Calculated properties

Formula, Space group, System, Functional, Remark, Result
"(0001) surface of fluorinated α-Al2O3, 10.2 F atoms/nm²", -, "reaction Al* + F* + Al(CH3)3(g) → Al(CH3)* + AlF(CH3)2(g) at a top Al atom (originally bonded to 3 F and 3 O), in a rebuilt form of the surface, 1.37 nm² cell", r²SCAN+rVV10, "not checked against measurements; a state may be metastable; the surface has many rebuilt forms, and lower ones may exist", reaction energy for uptake of the ligand -0.12 eV
diamond cubic Si, Fd-3m, "Bi on Si's site next to Se on Si's site, in its lowest form at each charge", HSE06, -, "formation energy relative to the unstrained crystal at -1.5% hydrostatic volume strain, charge +1, Fermi energy at the valence band edge 167 meV; formation energy relative to the unstrained crystal at +1.5% hydrostatic volume strain, charge +1, Fermi energy at the valence band edge -166 meV; strain-induced change in formation energy of the defect in charge state +1 with the Fermi level at the valence band maximum, most favourable orientation, (001) biaxial strain of -2% 347 meV; strain-induced change in formation energy of the defect in charge state +1 with the Fermi level at the valence band maximum, most favourable orientation, (001) biaxial strain of +2% -135 meV; E_form(ε = -1%) − E_form(ε = 0), uniaxial σ ∥ [110], q = +1, EF = EV, lowest-energy orientation 102 meV; E_form(ε = +1%) − E_form(ε = 0), uniaxial σ ∥ [110], q = +1, EF = EV, lowest-energy orientation -64 meV"
gas-phase reaction Ca(dmap)2 + H2O → Ca(OH)(dmap) + Hdmap, -, dmap: 1-dimethylamino-2-propoxo, transition-state theory on CCSD(T)//PBE0-D3(BJ), not checked against measurements; the saddle lies below the separated products; the reactants first form a complex; the barrier from the reactants' complex may be much higher, log10 of the effective first-order rate constant in s⁻¹ for 100 Pa of coreactant at 200 °C 2.9
protolysis reaction RhCl(PF3)2(g) + (CH3)2NNH2(g) → Rh(CH3N(CH3)NH)(PF3)2(g) + HCl(g), -, -, transition-state theory with Eckart tunneling on r²SCAN-D4//ωB97X-D3(BJ), "the same calculation in ωB97M-V missed its lab check on rates; overstated, as the saddle lies below the reactants; the pair may be trapped as a complex", log10 of the high-pressure-limit rate constant (cm³ molecule⁻¹ s⁻¹) at 100 °C -9.5; log10 of the high-pressure-limit rate constant (cm³ molecule⁻¹ s⁻¹) at 200 °C -9.8; log10 of the high-pressure-limit rate constant (cm³ molecule⁻¹ s⁻¹) at 300 °C -10.7; log10 of the high-pressure-limit rate constant (cm³ molecule⁻¹ s⁻¹) at 400 °C -11.5
amorphous SiO2 with a surface OH concentration of 4.1 per nm², -, "reaction O-H* + O-Mn(iPr-amd)* → (O)2Mn* + HiPr-amd (later ligand exchange; following O-H* + Mn(iPr-amd)2 → O-Mn(iPr-amd)* + HiPr-amd; the grafted Mn is bonded to one O and one OH of the surface; iPr-amd = N,N'-diisopropylacetamidinato), 1.45 nm² cell", RPBE//r²SCAN+rVV10, not checked against measurements; one patch of a glass that a learned potential made, energy change of reaction to the separated products at the most favorable site identified -0.19 eV
"Te-doped SnO2 (P42/mnm, 4.17% of Sn sites substituted, 1.1×10²¹ cm⁻³)", -, "periodic array of neutral dopants, at the undoped r2SCAN lattice, no spin-orbit coupling", TASK on r²SCAN geometries, not checked against measurements; one dopant per cell can't show mixed charge states, free-carrier-to-dopant ratio n_free/N_dop (carriers in host bands) 0.00
zincblende aluminium arsenide, -, "arsenic vacancy next to substitutional beryllium on the aluminum site (VAs–BeAl), charge 0, C3v symmetry, local vibrational mode: the 2nd highest of 2, in a phonon gap", HSE06 at r²SCAN's lattice, "its lab check passed, but had no case like this", harmonic frequency calculated in the 64-atom host supercell with one k-point 293 cm^-1
4H-carborundum, -, "nitrogen interstitial next to substitutional sulfur on the carbon site (N_i–S_C), in its lowest form at each charge", DD-r²SCAN, not checked against measurements, "relaxation volume (charge state +1, electron reservoir at the VBM) 19.2 Å³; ΔV_rel (q = +1, EF = EC) 19.7 Å³; slope of defect formation energy vs. (001) biaxial tensile strain, charge state +1, Fermi level at VBM -714 meV/%; strain derivative of the defect formation energy for uniaxial stress along [100] (tensile strain positive), charge state +1, EF at the VBM, minimum over defect orientations -374 meV/%; max. dE_f/dε over orientations (uniaxial stress ∥ [100], tensile ε > 0, q = +1, EF = E_VBM) -124 meV/%"
strontium monoxide, "Fm-3m, #225", "cleavage along the (110) plane, cut between atomic planes 1.82 Å apart, with Sr and O outermost on both sides", r²SCAN+rVV10 on r²SCAN geometries, not checked against measurements, "Griffith work of fracture after relaxation in a 1×1 in-plane cell (both fracture surfaces together) 2.93 J/m2; rigid W_sep (both faces together, unrelaxed) 3.31 J/m2; σ_max of the rigid traction–separation curve (estimated at the r²SCAN peak position) 17.7 GPa"
bilayer PbBr2 with CdI2-type layers in parallel AbC BcA registry, -, "sites lettered from the bottom, anions in capitals", r²SCAN+rVV10, -, spacing of the atomic planes bounding the van der Waals gap 2.987 angstrom; interlayer shear phonon frequency with the layers treated as rigid 13.3 cm^-1; rigid-layer breathing mode frequency 22.4 cm^-1
amorphous In-Zn-O with In:Zn = 1:5, -, "O atom (bonded to 4 Zn; 2.87 Å from the defect) at an O vacancy (charge 0; the missing O was bonded to 4 Zn; nearest metals Zn at 1.6 Å, Zn at 1.8 Å, Zn at 1.8 Å, Zn at 2.2 Å and Zn at 2.7 Å)", LAK on r²SCAN geometries, such values missed their lab check; a learned potential made the glass; it may ionize in a larger cell, nuclear quadrupole coupling constant C_Q of ¹⁷O -2.39 MHz
"germanium (100) surface (2×1) whose dimers each carry one hydrogen atom and one OH group, with all the groups on the same side of the row", -, "C atom (in C2H6In; bonded to 3 H and In; one of 2 alike) of reacted InMe3 (split into C2H6In (on O) and CH3 (on Ge)), coverage 0.78 per nm²", HSE06 ΔSCF on r²SCAN+rVV10 geometries, not checked against measurements; other products may be lower, C 1s binding energy shift with respect to C bound to 3 H and one In in gaseous trimethylindium -0.84 eV
sulfur adatom on ruthenium (10-10), -, -, transition-state theory on RPBE with PBEsol's prefactor, the same calculation in r2SCAN+rVV10 missed its lab check on barriers; the slab's magnetism may be an artefact, per-path rate constant for hopping in the direction with the second-lowest barrier at 25 °C 1100 s⁻¹; per-path rate constant for hopping in the direction with the second-lowest barrier at 100 °C 94000 s⁻¹; per-path rate constant for hopping in the direction with the second-lowest barrier at 250 °C 1.5e+07 s⁻¹; per-path rate constant for hopping in the direction with the second-lowest barrier at 400 °C 2.4e+08 s⁻¹
amorphous oxide with a metal composition of In:Ga:Zn = 5:1:6, -, "O atom (bonded to 2 In and 2 Zn; 2.09 Å from the defect) at an O vacancy with one H 3.7 Å away (charge -1; as H on metal; the missing O was bonded to 2 In and 2 Zn; the metals nearest to the vacant site are Zn at 1.8 Å, In at 2.0 Å, Zn at 2.3 Å, In at 2.7 Å and In at 3.4 Å)", LAK on r²SCAN geometries, "such values missed their lab check; a learned potential made the glass; it may ionize in a larger cell; metals trap two of the electrons, and in HSE06 such forms are almost never as stable as charge +1", nuclear quadrupole coupling constant C_Q of ¹⁷O 2.51 MHz
gas-phase dissociation LaH(OEt)2⁻ → LaH(OEt)⁻ + OEt, -, -, ωB97M-V//ωB97X-D3(BJ), not checked against measurements; a structure keeps a stray imaginary mode, dissociation energy at 0 K 4.57 eV
hydroxylated m-ZrO2(001) at a bridging OH coverage of 7.5 nm⁻², -, "C atom (in C4H10Al; bonded to 2 H, C and Al; one of 2 alike) of the adsorbed product of the step O-H* + AlEt3 → O-AlEt2* + C2H6, coverage 0.93 per nm²", HSE06 ΔSCF on r²SCAN+rVV10 geometries, "its lab check passed, but had no case like this; the product may have lower forms", "C 1s core-level binding energy (CLBE, from the surface's pre-adsorption vacuum level, aligned to one measured peak) 288.05 eV"